Computed values

Calculations on Ba₃MnTi₂O₉ in P6₃mc, No. 186 with r2SCAN+U yield a Ba 5p orbital occupancy per atom of 5.9, a centroid of the occupied Ba 5p PDOS (E_VBM = 0) of -10.32 eV, a Mn 3d orbital occupancy per atom of 4.8, a centroid of the occupied Mn 3d PDOS (E_VBM = 0) of -3.72 eV, a Ti 3d orbital occupancy per atom of 2.0 and a centroid of the occupied Ti 3d PDOS (E_VBM = 0) of -3.01 eV. Calculations on Cs₃Nd₂ErS₆ in C2/m, No. 12 with r2SCAN+rVV10 yield a Cs 5p orbital occupancy per atom of 6.0, a centroid of the occupied Cs 5p PDOS (E_VBM = 0) of -7.87 eV, a Nd 5d orbital occupancy per atom of 1.8, an Er 5d orbital occupancy per atom of 1.8, a S 3p orbital occupancy per atom of 4.9 and a centroid of the occupied S 3p PDOS (E_VBM = 0) of -1.26 eV. Calculations on Ac₂MgGeO₆ in P4/mmm, No. 123 with DFT-r2SCAN yield an Ac 6d orbital occupancy per atom of 1.1, a centroid of the occupied Ac 6d PDOS (E_VBM = 0) of -2.49 eV, an Ac 5f orbital occupancy per atom of 0.4, a centroid of the occupied Ac 5f PDOS (E_VBM = 0) of -2.13 eV, a Ge 4s orbital occupancy per atom of 0.5 and a centroid of the occupied Ge 4s PDOS (E_VBM = 0) of -7.54 eV. Calculations on Ba₅PbI₄ in I4/m, No. 87 with r2SCAN+rVV10 yield an I 5p orbital occupancy per atom of 5.7 and an occupied I 5p band centre relative to EF of -5.56 eV. Calculations on Cs2KU2Si4O14 in P2/m with r2SCAN+U yield a U 5f orbital occupancy per atom of 2.6, a centroid of the occupied U 5f PDOS (E_VBM = 0) of -1.91 eV, a Si 3p orbital occupancy per atom of 0.9, a centroid of the occupied Si 3p PDOS (E_VBM = 0) of -6.71 eV, an O 2p orbital occupancy per atom of 5.0 and a centroid of the occupied O 2p PDOS (E_VBM = 0) of -4.64 eV. With DFT-r2SCAN, we obtain for TaCoRhGa in F4̄3m, No. 216 a Ta 5d orbital occupancy per atom of 3.9, an occupied Ta 5d band centre relative to EF of -3.38 eV, a Co 3d orbital occupancy per atom of 7.8, an occupied Co 3d band centre relative to EF of -2.66 eV, a Rh 4d orbital occupancy per atom of 8.2 and an occupied Rh 4d band centre relative to EF of -3.74 eV. Calculations on Pd₄CuZn₈ in Pmm2, No. 25 with DFT-r2SCAN yield a Pd 4d orbital occupancy per atom of 9.6, an occupied Pd 4d band centre relative to EF of -3.37 eV, a Cu 3d orbital occupancy per atom of 9.8, an occupied Cu 3d band centre relative to EF of -3.13 eV, a Zn 3d orbital occupancy per atom of 10 and an occupied Zn 3d band centre relative to EF of -7.62 eV. With DFT-r2SCAN, we obtain for Nb₄Pd in C2/m, No. 12 a Nb 4d orbital occupancy per atom of 4.2, an occupied Nb 4d band centre relative to EF of -1.96 eV, a Pd 4d orbital occupancy per atom of 9.1 and an occupied Pd 4d band centre relative to EF of -3.64 eV. With DFT-r2SCAN, we obtain for LaRhBi in Pnma, No. 62 a Bi 6s orbital occupancy per atom of 1.6, an occupied Bi 6s band centre relative to EF of -11.14 eV, a Bi 6p orbital occupancy per atom of 3.3 and an occupied Bi 6p band centre relative to EF of -2.95 eV. With DFT-r2SCAN, we obtain for NaAg₂LuF₈ in I422, No. 97 an Ag 4d orbital occupancy per atom of 9.3, a centroid of the occupied Ag 4d PDOS (E_VBM = 0) of -2.24 eV, a Lu 5d orbital occupancy per atom of 0.9, a centroid of the occupied Lu 5d PDOS (E_VBM = 0) of -3.81 eV, a Lu 4f orbital occupancy per atom of 14 and a centroid of the occupied Lu 4f PDOS (E_VBM = 0) of -1.50 eV. With DFT-r2SCAN, we obtain for Tb₃CuSiS₇ in P6₃, No. 173 a Tb 5d orbital occupancy per atom of 1.8, a Cu 3d orbital occupancy per atom of 9.7, a centroid of the occupied Cu 3d PDOS (E_VBM = 0) of -1.78 eV, a Si 3p orbital occupancy per atom of 2.2, a S 3p orbital occupancy per atom of 4.7 and a centroid of the occupied S 3p PDOS (E_VBM = 0) of -2.79 eV. Calculations on RbTl₂Br₃ in Immm, No. 71 with r2SCAN+rVV10 yield a Rb 4p orbital occupancy per atom of 6.0, a centroid of the occupied Rb 4p PDOS (E_VBM = 0) of -9.78 eV, a Tl 6s orbital occupancy per atom of 2.0, a centroid of the occupied Tl 6s PDOS (E_VBM = 0) of -3.65 eV, a Tl 6p orbital occupancy per atom of 0.8 and a Br 4p orbital occupancy per atom of 5.5. With r2SCAN+rVV10, we obtain for Sr₃ThS₇ in Imm2, No. 44 a Th 6d orbital occupancy per atom of 2.4, a Th 5f orbital occupancy per atom of 0.7, a centroid of the occupied Th 5f PDOS (E_VBM = 0) of -1.42 eV, a S 3p orbital occupancy per atom of 4.8 and a centroid of the occupied S 3p PDOS (E_VBM = 0) of -2.18 eV. Calculations on CsNa2Be6(BO3)5 in C2 with DFT-r2SCAN yield a Cs 5p orbital occupancy per atom of 5.9, a centroid of the occupied Cs 5p PDOS (E_VBM = 0) of -6.32 eV, a B 2p orbital occupancy per atom of 1.1, a centroid of the occupied B 2p PDOS (E_VBM = 0) of -4.55 eV, an O 2p orbital occupancy per atom of 5.0 and a centroid of the occupied O 2p PDOS (E_VBM = 0) of -3.16 eV. With DFT-r2SCAN, we obtain for Cs₂Pb(OH)₆ in R3̄, No. 148 an O 2p orbital occupancy per atom of 5.0, a centroid of the occupied O 2p PDOS (E_VBM = 0) of -1.79 eV, a H 1s orbital occupancy per atom of 0.3 and a centroid of the occupied H 1s PDOS (E_VBM = 0) of -4.55 eV. Calculations on CsRbCoI₄ in P2₁/m, No. 11 with r2SCAN+U+rVV10 yield a Cs 5p orbital occupancy per atom of 6.0, a centroid of the occupied Cs 5p PDOS (E_VBM = 0) of -7.38 eV, a Rb 4p orbital occupancy per atom of 6.0, a centroid of the occupied Rb 4p PDOS (E_VBM = 0) of -9.90 eV, a Co 3d orbital occupancy per atom of 7.4 and a centroid of the occupied Co 3d PDOS (E_VBM = 0) of -3.49 eV. Calculations on YRh₂GaGe in I4mm, No. 107 with DFT-r2SCAN yield an Y 4d orbital occupancy per atom of 1.9, an occupied Y 4d band centre relative to EF of -2.68 eV, a Rh 4d orbital occupancy per atom of 8.3, an occupied Rh 4d band centre relative to EF of -2.84 eV, a Ga 4s orbital occupancy per atom of 1.1 and an occupied Ga 4s band centre relative to EF of -7.07 eV. Calculations on Hg₃As₂Br₂ in P1̄, No. 2 with r2SCAN+rVV10 yield a Br 4p orbital occupancy per atom of 5.6 and a centroid of the occupied Br 4p PDOS (E_VBM = 0) of -3.07 eV. Calculations on CuZnMo₂O₈ in P1, No. 1 with r2SCAN+U yield a Cu 3d orbital occupancy per atom of 9.1, a centroid of the occupied Cu 3d PDOS (E_VBM = 0) of -3.18 eV, a Zn 3d orbital occupancy per atom of 9.9, a centroid of the occupied Zn 3d PDOS (E_VBM = 0) of -4.22 eV, a Mo 4d orbital occupancy per atom of 3.4 and a centroid of the occupied Mo 4d PDOS (E_VBM = 0) of -4.03 eV. Calculations on C10H14MnO12 in C2/c with r2SCAN+U+rVV10 yield a Mn 3d orbital occupancy per atom of 5.2, a centroid of the occupied Mn 3d PDOS (E_VBM = 0) of -2.03 eV, a H 1s orbital occupancy per atom of 0.5, a centroid of the occupied H 1s PDOS (E_VBM = 0) of -6.94 eV, a C 2p orbital occupancy per atom of 2.3 and a centroid of the occupied C 2p PDOS (E_VBM = 0) of -6.34 eV. Calculations on Na₅Nb₂F₁₃ in C2/m, No. 12 with DFT-r2SCAN yield a Nb 4d orbital occupancy per atom of 2.5, a centroid of the occupied Nb 4d PDOS (E_VBM = 0) of -5.70 eV, a F 2p orbital occupancy per atom of 5.6 and a centroid of the occupied F 2p PDOS (E_VBM = 0) of -6.46 eV. Calculations on Cr₂SnGeO₈ in C2/m, No. 12 with r2SCAN+U yield a Cr 3d orbital occupancy per atom of 3.9, a centroid of the occupied Cr 3d PDOS (E_VBM = 0) of -3.24 eV, a Sn 5s orbital occupancy per atom of 0.6, a centroid of the occupied Sn 5s PDOS (E_VBM = 0) of -7.24 eV, a Sn 5p orbital occupancy per atom of 0.8 and a centroid of the occupied Sn 5p PDOS (E_VBM = 0) of -4.80 eV. Calculations on Hf₂TiTe₄ in C2/m, No. 12 with r2SCAN+rVV10 yield a Te 5p orbital occupancy per atom of 4.4 and an occupied Te 5p band centre relative to EF of -3.76 eV. Calculations on Ta₁₀Ga₆C in P3̄1m, No. 162 with DFT-r2SCAN yield a Ta 5d orbital occupancy per atom of 4.0, an occupied Ta 5d band centre relative to EF of -2.38 eV, a Ga 4s orbital occupancy per atom of 1.0, an occupied Ga 4s band centre relative to EF of -7.27 eV, a Ga 4p orbital occupancy per atom of 2.4 and an occupied Ga 4p band centre relative to EF of -3.05 eV. With r2SCAN+U, we obtain for Ni₃OF₅ in P1, No. 1 a Ni 3d orbital occupancy per atom of 8.1, a centroid of the occupied Ni 3d PDOS (E_VBM = 0) of -2.47 eV, an O 2p orbital occupancy per atom of 4.8, a centroid of the occupied O 2p PDOS (E_VBM = 0) of -3.08 eV, a F 2p orbital occupancy per atom of 5.7 and a centroid of the occupied F 2p PDOS (E_VBM = 0) of -3.85 eV. Calculations on Sc₃Ga₃Si in Imm2, No. 44 with DFT-r2SCAN yield a Sc 3d orbital occupancy per atom of 1.8, an occupied Sc 3d band centre relative to EF of -1.57 eV, a Ga 4s orbital occupancy per atom of 1.1, an occupied Ga 4s band centre relative to EF of -6.92 eV, a Ga 4p orbital occupancy per atom of 2.5 and an occupied Ga 4p band centre relative to EF of -2.84 eV. With DFT-r2SCAN, we obtain for VMn3Pd12 in P4/mmm a V 3d orbital occupancy per atom of 3.7, an occupied V 3d band centre relative to EF of -2.04 eV, a Mn 3d orbital occupancy per atom of 5.4, an occupied Mn 3d band centre relative to EF of -2.90 eV, a Pd 4d orbital occupancy per atom of 9.3 and an occupied Pd 4d band centre relative to EF of -2.80 eV. Calculations on LaRhPtGa₂ in P4/nmm, No. 129 with DFT-r2SCAN yield a La 5d orbital occupancy per atom of 2.0, an occupied La 5d band centre relative to EF of -2.83 eV, a La 4f orbital occupancy per atom of 0.2, an occupied La 4f band centre relative to EF of -1.98 eV, a Rh 4d orbital occupancy per atom of 8.4 and an occupied Rh 4d band centre relative to EF of -2.56 eV. With DFT-r2SCAN, we obtain for Hf₂Fe₃Ir in R3̄m, No. 166 a Hf 5d orbital occupancy per atom of 3.1, an occupied Hf 5d band centre relative to EF of -2.69 eV, a Fe 3d orbital occupancy per atom of 6.7, an occupied Fe 3d band centre relative to EF of -2.87 eV, an Ir 5d orbital occupancy per atom of 7.9 and an occupied Ir 5d band centre relative to EF of -3.81 eV. Calculations on Ba₂In₃Bi₄ in Cmce, No. 64 with r2SCAN+rVV10 yield a Ba 5p orbital occupancy per atom of 6.0, an occupied Ba 5p band centre relative to EF of -14.44 eV, an In 5s orbital occupancy per atom of 1.4, an occupied In 5s band centre relative to EF of -5.28 eV, an In 5p orbital occupancy per atom of 1.9 and a Bi 6s orbital occupancy per atom of 1.8. Calculations on Na₂SnSiO₄(CO₃) in P2₁/m, No. 11 with DFT-r2SCAN yield a C 2p orbital occupancy per atom of 1.4, a centroid of the occupied C 2p PDOS (E_VBM = 0) of -5.53 eV, an O 2p orbital occupancy per atom of 5.0 and a centroid of the occupied O 2p PDOS (E_VBM = 0) of -2.54 eV. Calculations on Pb₃HgI₆Br₂ in C2/m, No. 12 with r2SCAN+rVV10 yield a Pb 6s orbital occupancy per atom of 2.0, a centroid of the occupied Pb 6s PDOS (E_VBM = 0) of -6.88 eV, a Pb 6p orbital occupancy per atom of 1.5, a Hg 5d orbital occupancy per atom of 10, a centroid of the occupied Hg 5d PDOS (E_VBM = 0) of -6.09 eV and an I 5p orbital occupancy per atom of 5.3.